Task: estimate the DFT (PBEsol) result for Zr2SiGe in C2/m.
Answer: ΔH_f -0.7 eV atom⁻¹

Task: estimate the PBE+D3(BJ) result for InSb₃SeTe₅ in Cm, No. 8 (on the lattice of BiSb3SeTe5).
Answer: mean distance to the closest neighbouring atom 2.860 Å and mean In-site bond distance (CN = 5) 2.956 Å

Q: What does DFT (PBEsol) give for PdPt₃Si₄ in Pm, No. 6 (+0.75% uniaxial strain along [100])?
A: The a-axis length is 5.600 Å, the lattice parameter b is 3.564 Å, the lattice constant c is 5.948 Å, the ρ is 11.24 g/cm^3, the mean distance to the closest neighbouring atom is 2.427 Å and the shortest bond length from Pt to its first coordination sphere is 2.419 Å.

Task: estimate the DFT (PBEsol) result for a 2D slab of NiClI (-1.2% biaxial strain in its plane) (remark: doubtful).
Answer: electron work function 4.7 eV

Q: What does DFT (PBEsol) give for germanium in Ia-3, No. 206 (-3% biaxial strain in the (111) plane, other dimensions held)?
A: The D(E) averaged from about 0.2 eV below to about 0.2 eV above E_F is 0.207 states/eV per atom, the E_strain is 20.48 meV atom⁻¹ and the average in-plane stress (tensile positive) is -5.513 GPa.

Q: What does DFT (PBE) give for CrZr₂Si₆ in C222, No. 21?
A: The atomic volume is 15 Å3/atom.

Task: estimate the SevenNet-0 (machine-learned potential) result for AlGaIn₂S₆ in R3, No. 146.
Answer: incompressibility 70 GPa

Task: estimate the DFT (PBE) result for Li2SnPbI6 in P4/m.
Answer: ρ 4.079 g/cm^3, mean distance to the closest neighbouring atom 3.222 Å, a-axis length 8.563 Å, lattice constant c 6.114 Å and mean Li-site bond distance (CN = 4) 3.615 Å

Task: estimate the r2SCAN meta-GGA result for In₄BP₅ in Cm, No. 8 (+2% biaxial strain in the (001) plane).
Answer: harmonic mean of the directional hole effective masses 0.167 mₑ, E_strain 6.888 meV atom⁻¹ and average in-plane stress (tensile positive) 2.490 GPa

Task: estimate the DFT (PBEsol) result for Ni₃Cs₂P₂Cl₂ in Fmm2, No. 42 (at 2 GPa).
Answer: a-axis length 5.984 Å, lattice parameter b 13.17 Å, lattice constant c 10.21 Å, ρ 4.746 g/cm^3, mean distance to the closest neighbouring atom 2.458 Å and mean Cl-site bond distance (CN = 3) 2.287 Å

Task: estimate the rev-vdW-DF2 result for TaPb₃PO₈ in R3m, No. 160.
Answer: average electron effective mass 0.66 mₑ

Task: estimate the DFT (PBEsol) result for hafnium mononitride in P6₃/mmc, No. 194 (-1.5% biaxial strain in the (0001) plane).
Answer: a-axis length 3.083 Å, lattice constant c 5.444 Å, ρ 14.26 g/cm^3, mean distance to the closest neighbouring atom 2.241 Å, shortest bond length from Hf to its first coordination sphere 2.241 Å and distance from hafnium to the furthest atom in its first coordination sphere 2.241 Å
In experiments on unstrained HfN (Fm-3m), the density is 14 g/cm³.